the reactant complex of the gas-phase reaction Ru(C2H5)Cp(CO) + Si(OH)2(OSiH3)2 → RuH(OSi(OH)(OSiH3)2)(C2H5)Cp(CO), singlet; second reactant: a molecular model of a geminal silanol; surface modeled: silica / PW6B95-D3(BJ)//ωB97X-D3(BJ) (remark: not checked against measurements) / enthalpy at 298 K relative to the separated reactants: -43.7 kJ/mol
CuCl2 (001), reaction Cu* + N2H4(g) → Cu(N2H4)* at a top Cu atom (originally bonded to 4 Cl), A = 1.67 nm² per surface cell / RPBE//r²SCAN+rVV10 (remark: not checked against measurements; a lower magnetic state may exist; a state may be metastable; its electronic state is in doubt) / reaction energy of the ligand's uptake: -0.02 eV
Mg and Ge co-doped wurtzite AlN (8.33% and 8.33% of cation sites, respectively), σ = 0, single SQS configuration, Al40Mg4Ge4N48 / r²SCAN+rVV10 / mean Bader charge of Al: 2.50 e / mean Bader charge of Mg: 1.69 e / mean Bader charge of Ge: 2.07 e / mean Bader charge of N: -2.40 e
ZnTe [F-43m], interstitial Ni / DD-RSH-CAM (remark: the guest may have taken a host atom's site; this charge state isn't settled) / distance from the Ni atom to its nearest neighbour, Zn (charge -1): 2.46 Å
gas-phase dissociation CH2=CF → CF + CH2, parent molecule: 1-fluorovinyl radical / ωB97M-V//ωB97X-D3(BJ) (remark: not checked against measurements) / bond dissociation energy at 0 K: 5.32 eV
diamond cubic Si [Fd-3m], Y interstitial (Y(i)), charge +2, spin 1/2, about C3v symmetry, nucleus: Y with 10 Si at 2.55 to 2.87 Å, part of the defect and with the most spin / PBEsol on HSE06 geometries / net spin on the atom (in its Voronoi cell): 0.128 electrons
[Ge(HO2)2(OH)2(H2O)] dissolved in water, trigonal bipyramidal, singlet, ligand bound by 2 O, protonated at O ×2; ligand, in any protonation state: peroxide / ωB97M-V/SMD//B3LYP-D4 with no outer waters / intrinsic atomic orbital charge on Ge: 1.73 e / mean intrinsic atomic orbital charge per HO2 ligand: -0.51 e / intrinsic atomic orbital charge on the water ligand: 0.18 e / mean intrinsic atomic orbital charge per hydroxide ligand: -0.45 e / intrinsic atomic orbital charge on the most positive H: 0.445 e
amorphous HfO2 film surface with an areal OH density of 6.7/nm², (cyclopentadienyl)tris(dimethylamido)hafnium adsorbed on a full inhibitor layer of ethanethiol (bound by EtSH + OH* → C2H5S* + H2O; 3.3 per nm²), less one molecule per cell,, slab cell with a surface area of 1.19 nm² / r²SCAN+rVV10 (remark: not checked against measurements; one patch of a glass that a learned potential made) / molecular adsorption energy (negative if bound): -1.21 eV
am-SiO2 with a surface OH concentration of 4.1 per nm², surface O atom (bonded to Si; accepting an H bond from N, accepting an H bond from O; 0.4 Å below the adsorbate-free surface's top heavy atom) beside reacted HNEtMe (turned into C3H10N (with H from the slab, with no bond to the surface)), at a coverage of 0.69/nm² / PBEsol ΔSCF on r²SCAN+rVV10 geometries (remark: its lab check passed, but had no case like this; one small patch, and a learned potential made the glass; the surface is metastable, as it has a lower form; other products may be lower) / core-level O 1s binding energy (from the vacuum level of the adsorbate-free surface, calibrated to one measured line): 536.05 eV / core-level O 1s binding-energy shift (relative to the substrate's own line): -2.11 eV
free pair of neutral krypton and thallium atoms, lowest electronic state found, relative to the separated-atom limit / scalar-relativistic CCSD(T) (remark: not checked against measurements) / interaction energy (0.5 Å apart): 3456.9 eV / interaction energy (0.6 Å apart): 1870.4 eV / interaction energy (0.7 Å apart): 1097.6 eV / interaction energy (0.8 Å apart): 670.2 eV / interaction energy (0.9 Å apart): 415.6 eV / interaction energy (1 Å apart): 262.8 eV
bond-breaking step that turns adsorbed CH3NH2 into adsorbed CH3NH plus hydrogen adatom on Hf/N-terminated HfN(100) / r²SCAN+rVV10//rev-vdW-DF2 (remark: the same calculation in rev-vdW-DF2 missed its lab check; the program warned about an electronic state; the barrier may be too low, as DFT didn't follow the whole path) / activation barrier from the adsorbed reactant: 1.06 eV / energy of the transition state relative to the gas-phase reactant: -0.29 eV
amorphous-phase MgAl2O4, reaction Al-O + H2O → Al-OH + H-O of one molecule with one Al-O bond, attack on the Al of an AlO4 unit at one 1.83 Å bond chosen for a low saddle point, leaving O shared by 3 Al at 112° and 131° to that bond / rev-vdW-DF2 on r²SCAN+rVV10 geometries (remark: not checked against measurements; a learned potential made the glass; other bonds change too; the search is unsure in glasses with a metal; includes a lasting rearrangement of the glass) / energy of the molecule beside the bond before it reacts (relative to the free gas and the empty glass): -0.14 eV
one Ir atom on free-standing monolayer h-BN with a single B vacancy whose 3 rim atoms are replaced by O / RPBE on r²SCAN+rVV10 geometries (remark: not checked against measurements) / barrier to pass through the sheet from where it lands: 1.56 eV
amorphous Ta2O5 with 4.7 OH per nm², reaction O-H* + MoO2Cl2 → O-MoO2Cl* + HCl at a full inhibitor layer of (dimethylamino)trimethylsilane (bound by SiMe3(NMe2) + H* → SiC3H9* + C2H7N; 3.9 per nm²), less one molecule per cell,, 1.27 nm² cell / r²SCAN+rVV10 (remark: not checked against measurements; one patch of a glass that a learned potential made; the slab has a lower form) / transition-state energy (relative to the separated reactants): 0.03 eV / activation barrier (from the adsorbed state): 0.84 eV / shift of the transition-state energy by the inhibitor (inhibited less uninhibited surface, each at its best site): 1.28 eV / reaction energy (from the separated reactants to the adsorbed products): -0.60 eV / reaction energy (from the separated reactants to the separated products): -0.26 eV
amorphous gallium zinc oxide with an atomic Ga:Zn ratio of 1:2, O atom (bonded to 4 Zn; 3.92 Å from the defect) at an O vacancy (charge 0; the missing O was bonded to 2 Ga and 1 Zn; nearest metals Ga at 1.6 Å, Ga at 1.6 Å, Zn at 2.9 Å, Zn at 3.4 Å and Zn at 3.4 Å) / DFT (r2SCAN) (remark: not checked against measurements; a learned potential made the glass; includes a lasting rearrangement of the glass; with the core hole its sign may differ) / initial-state O 1s binding-energy shift (relative to its element's mean in the defect-free film): -0.43 eV / initial-state O 1s binding-energy shift (relative to the same atom without the defect): -0.23 eV
a single Cu adatom on Cu(100) with a quarter monolayer of N / transition-state theory on r²SCAN+rVV10 (remark: not checked against measurements; the added element's arrangement is assumed) / rate per path of hopping in the easiest direction (25 °C): 0.31 s⁻¹ / rate per path of hopping in the easiest direction (100 °C): 140 s⁻¹ / rate per path of hopping in the easiest direction (250 °C): 140000 s⁻¹ / rate per path of hopping in the easiest direction (400 °C): 6.5e+06 s⁻¹
amorphous InGaZnO4 of low density (5.53 g/cm³), O atom (neighbours Ga at 1.87 Å (which has 5 O), In at 2.06 Å (5 O), In at 2.22 Å (5 O); 2.8 Å from the defect) at an O vacancy holding two H (charge 0; as two H on metals; the missing O was bonded to 1 In and 2 Ga; nearest metals Ga at 1.6 Å, In at 2.2 Å, Ga at 2.5 Å, Zn at 2.9 Å and Ga at 3.6 Å) / LAK ΔSCF on r²SCAN geometries (remark: not checked against measurements; a learned potential made the glass) / core-level O 1s binding-energy shift (relative to its element's mean in the defect-free film): -0.46 eV
gas-phase reaction Si(NMe2)2(OH)2 → Si(NMe2)2(OH) + OH / ωB97M(2)//PBE0-D3(BJ) (remark: not checked against measurements) / bond dissociation enthalpy at 298 K: 564.5 kJ/mol
TiO2 (rutile phase, 8-f.u. supercell, 1 Ti replaced with Sn), (101) film commensurately strained to RuO2, P-1 symmetry, axes in the ideal rutile setting / PBEsol on r²SCAN+rVV10 geometries (remark: this method missed its lab check; for one orientation of the dopants) / optical permittivity along a: 7.10 / optical permittivity along b: 6.88 / optical permittivity along c: 8.07
SiHCH3* on Si-terminated C54-TiSi2(111) / optB88-vdW//rev-vdW-DF2 (remark: the same calculation in rev-vdW-DF2 missed its lab check) / formation energy (against CH4(g), SiH4(g) and H2(g)): -0.11 eV
hydroxylated α-Al2O3 (0001) facet with bridge-bonded OH at a surface concentration of 15.3/nm², surface Al atom (bonded to 5 O; 1.3 Å below the adsorbate-free surface's top heavy atom) beside the adsorbed product of the step OH* + CF3COOH → O2CCF3* + H2O, at a coverage of 0.73/nm² / r²SCAN ΔSCF on r²SCAN+rVV10 geometries (remark: its lab check passed, but had no case like this; its calibration, in a metal, may not carry over; the product may have lower forms) / core-level Al 2p3/2 binding energy (from the vacuum level of the adsorbate-free surface, calibrated to one measured line): 77.92 eV
gas-phase dissociative electron attachment e⁻ + HfF2(NMe2)2 → HfF(NMe2)2⁻ + F / PBE0-D3(BJ)//ωB97X-D3(BJ) (remark: not checked against measurements) / thermochemical threshold energy at 0 K: 6.49 eV
Al [Fm-3m], cleavage through a sheet of Mg on Al sites in the (111) plane, Mg at the cleaved surface after relaxation, Mg areal density 3.63 nm⁻², i.e. 1 per 4 in-plane primitive cells, uncharged cell, interlayer spacing 2.30 Å at the cut / DFT (r2SCAN) / work function (of the face with Mg): 3.81 eV
Rh [Fm-3m], vacancy-mediated Mo diffusion, replacing rhodium, with a rhodium-site vacancy as its partner / DFT (r2SCAN) (remark: not checked against measurements; a lower, disordered structure isn't counted) / migration barrier (in all three dimensions): 2.04 eV / top of the highest hop in which the guest moves (above the lowest guest-vacancy pair): 2.04 eV / solute-vacancy binding energy (positive if they attract): -0.06 eV
OH-functionalized 4H-SiC(0001) with one group on each top-layer Si atom, MoO2Cl2 adsorbed, slab cell with a surface area of 0.98 nm² / rev-vdW-DF2//r²SCAN+rVV10 (remark: not checked against measurements; on the hexagonally stacked one of this polytype's two terraces) / molecular adsorption energy (negative if bound): -0.33 eV
gaseous SnCl2(NH2)2, name: diamidodichlorotin / B2GP-PLYP-D3(BJ)//ωB97X-D3(BJ) (remark: not checked against measurements) / vertical ionization energy: 10.34 eV / adiabatic ionization energy: 9.27 eV / vertical electron affinity: 0.19 eV / adiabatic electron affinity: 1.56 eV / anion vertical detachment energy: 2.95 eV
AlNi [Pm-3m], vanadium on the Al site / r²SCAN + defect scattering theory (remark: not checked against measurements) / residual resistivity in the dilute limit: 10.6 μΩ cm per at.%
RuAl [Pm-3m], in biaxial tension in (100), equal strains in the plane, free along its normal / DFT (PBEsol) / mean in-plane true stress (at 0.8% biaxial strain): 2.66 GPa / mean in-plane true stress (at 2% biaxial strain): 6.46 GPa / mean in-plane true stress (at 4% biaxial strain): 12.3 GPa / mean in-plane true stress (at 6% biaxial strain): 17.7 GPa / mean in-plane true stress (at 8% biaxial strain): 22.4 GPa / mean in-plane true stress (at 10% biaxial strain): 26.1 GPa
gas-phase EI fragmentation InHCl2 + e⁻ → [InHCl]⁺ + Cl + 2e⁻ / B2GP-PLYP-D3(BJ)//ωB97X-D3(BJ) (remark: not checked against measurements) / thermochemical threshold energy at 0 K: 11.25 eV
aqueous half-reaction [Pd(OH)6]²⁻ + 2 H⁺ + 2 e⁻ ⇌ [Pd(OH)4]²⁻ + 2 H2O / PBE0-D3(BJ)/SMD//B3LYP-D4 with no outer waters (remark: the same calculation in ωB97M-V/SMD missed its lab check; the method's mean absolute error on like measurements is 0.38 V) / standard reduction potential vs SHE: 1.30 V
reaction GeCl(OH)3(g) → GeCl(OH)2(g) + OH(g) / PBE0-D3(BJ)//ωB97X-D3(BJ) (remark: not checked against measurements) / bond dissociation energy at 0 K: 4.16 eV
the aqueous conversion of [HfCl(OH)(H2O)6]²⁺ (dodecahedral, singlet) to [HfCl(OH)(H2O)5]²⁺ (pentagonal bipyramidal, singlet), balanced by liquid water / LC-ωPBE-D3(BJ)/SMD//B3LYP-D4 with no outer waters (remark: not checked against measurements) / standard Gibbs energy change at 25 °C: -10.4 kJ/mol